According to transition-state theory with Eckart tunneling on PBE0-D3(BJ)//ωB97X-D3(BJ) (ωB97X-V for some structures), the gas-phase silylation Ni(tmeda)Cl2 + SiH2Cl2 → Ni(SiHCl2)(tmeda)Cl + HCl (tmeda: tetramethylethylenediamine) (remark: not checked against measurements; needs a change of spin, so may be far slower) has a log10 of the HPL rate coefficient (cm³ molecule⁻¹ s⁻¹) on the triplet PES at 100 °C of -30.8, a log10 of the HPL rate coefficient (cm³ molecule⁻¹ s⁻¹) on the triplet PES at 200 °C of -27.5, a log10 of the HPL rate coefficient (cm³ molecule⁻¹ s⁻¹) on the triplet PES at 300 °C of -25.4 and a log10 of the HPL rate coefficient (cm³ molecule⁻¹ s⁻¹) on the triplet PES at 400 °C of -23.9.
According to B3LYP-D4/C-PCM, the second transition state in the aqueous cleavage of the B-O bond of B(OH)2-OSi(OH)3 (a cluster model of borosilicate glass) by acid hydrolysis with H3O⁺ (2 further explicit waters, etchant at 1 mol/L, associative path; at this point: H transfer) (remark: a structure keeps a stray imaginary mode) has a B-O bond distance (bond to the leaving group) of 1.513 Å and a magnitude of the imaginary vibrational frequency of 179 1/cm.
According to harmonic transition-state theory on rev-vdW-DF2, dissociation of adsorbed HCl into Cl and H on the mixed Ni/Si-terminated (111) surface of NiSi at a precoverage of 6.9 Cl per nm² (slab cell with a surface area of 1.16 nm²) (remark: this method missed its lab check on clean surfaces' barriers) has a log10 of the forward rate constant in s⁻¹ at 200 °C of 6.3, a log10 of the forward rate constant in s⁻¹ at 300 °C of 7.3, a log10 of the forward rate constant in s⁻¹ at 400 °C of 8.0 and a log10 of the reactive sticking probability at 300 °C, assuming no blocking by the layer of -4.8.
According to transition-state theory on rev-vdW-DF2//r²SCAN+rVV10, the etch step Cl2(g) → Cl (on a further Si) + Cl (on the site's own Si and its neighbour Si), with the surface's Si-Si and Si-Si parted (the first reaction of Cl2 near the Si-Si back bond of (*Si)(*SiH)2SiCl) on Si(110), with one H on each top Si atom (1.25 nm² cell) (remark: r2SCAN+rVV10 missed its lab check on barriers; a lower path may exist; another bond may react more easily) has a log10 of the rate of passage through the TS in s⁻¹ per free site from the gas-phase reactant at 1 Torr and 25 °C of -3.3, a log10 of the rate of passage through the TS in s⁻¹ per free site from the gas-phase reactant at 1 Torr and 250 °C of -0.7, a log10 of the rate of passage through the TS in s⁻¹ per free site from the gas-phase reactant at 1 Torr and 600 °C of 0.8, a log10 of the elementary-step rate constant in s⁻¹ from the adsorbed state at T = 25 °C of 3.1 and a log10 of the elementary-step rate constant in s⁻¹ from the adsorbed state at T = 250 °C of 7.0.
At the r²SCAN level, As on N's site next to Fe on Ga's site in wurtzite GaN (P63mc) (in its lowest form at each charge) (remark: not checked against measurements) shows an acceptor level (0/-1) above E_v of 2.34 eV, a pressure dependence of the (0/-1) level above E_V, d(E_T − E_V)/dP of 5 meV/GPa and a ∂(E_CBM − ε(0/-1))/∂P of 30 meV/GPa.
According to RPBE//rev-vdW-DF2, adsorbed H2 reacting with adsorbed Cl to give adsorbed HCl plus adsorbed H on the Al/Ir-terminated (110) surface of IrAl precovered with 7.8 Cl per nm² (slab cell with a surface area of 1.02 nm²) (remark: the layer rearranges into a higher form than its reference, and a lower one may exist; the clean surface's value is doubtful; it binds differently on the clean surface) has a transition-state destabilisation relative to the clean surface, both energies referenced to the gas (positive = less stable) of 1.20 eV.
According to r²SCAN, BeSe (F-43m, no. 216) (fully relaxed (111)[1-10] shear deformation) has a min. phonon freq. (35% shear strain, small-supercell q-points, excl. Γ acoustic modes, imaginary if < 0) of 2.69 THz.
At the transition-state theory with Eckart tunneling on ωB97M-V//ωB97X-D3(BJ) level, the gas-phase silylation Sc(acac)3 + SiH4 → Sc(SiH3)(acac)2 + Hacac (Hacac: acetylacetone (enol), acac: acetylacetonate) (remark: not checked against measurements) shows a high-pressure-limit log₁₀(reaction efficiency per collision) at 100 °C of -34.1, a high-pressure-limit log₁₀(reaction efficiency per collision) at 200 °C of -27.9, a high-pressure-limit log₁₀(reaction efficiency per collision) at 300 °C of -23.8 and a high-pressure-limit log₁₀(reaction efficiency per collision) at 400 °C of -20.9.
At the r²SCAN level, one impact of a neutral 5 eV O atom on F-bearing amorphous SiO2, rearranged (normal incidence, aimed 0.1 Å from the highest Si atom, on a line passing 0.89 Å from an F 0.8 Å above the top and 0.10 Å from an Si 0.4 Å below the top, slab at 0 K, at the moment of greatest force on the projectile) (remark: not checked against measurements; one trajectory, not a mean; a learned potential made the glass) shows an E_pot relative to the resting slab plus the isolated projectile of 1.76 eV.
According to HSE06 on r²SCAN+rVV10 geometries, a bilayer of BiTeI (I-Bi-Te from the bottom) on BiTeI (Te-Bi-I from the bottom) in AbC BcA stacking (sites lettered from the bottom, anions in capitals) (remark: not checked against measurements) has an E_VBM relative to the top-surface vacuum level, at k = Γ + 0.24(K − Γ) of -5.932 eV, a layer 1 character of the valence-band maximum (bottom layer = 1) of 50 %, a layer 2 character of the valence-band maximum (bottom layer = 1) of 50 %, a conduction band minimum at Γ relative to the top vacuum level of -3.961 eV, a wavefunction weight on layer 1 from the bottom at the conduction band edge E_c of 50 % and a wavefunction weight on layer 2 from the bottom at the conduction band edge E_c of 50 %.
At the rev-vdW-DF2 level, Ta(CH3)3Cl2* → Ta(CH3)3Cl* + Cl* on Si-terminated TaSi2(10-12) with 7.9 Cl nm⁻² preadsorbed (slab cell with a surface area of 1.53 nm²) (remark: this method missed its lab check on clean surfaces' barriers; the surface itself rearranges; the layer rearranges into a lower form than its reference; the layer has a lower arrangement that the search missed; counts from the reactant's rearranged layer; the top may be too high, as its layer is in a higher form than the reactant's; may include a further rebuilding of the surface; no saddle was found on the path) shows an energy of the highest point on the proposed path relative to the adsorbed reactant of 1.21 eV.
According to r²SCAN, an Os-on-Si substitution (OsSi) in Si2Ti (Cmcm, no. 63) (lowest-energy inequivalent site) has a Bader charge on Os of -1.39 e, a magnetic moment on the Os atom of 0 μB, a relaxation volume of 3.8 Å³, a d_min(Os-Si) of 2.48 Å and a d_min(Os-Ti) of 2.58 Å.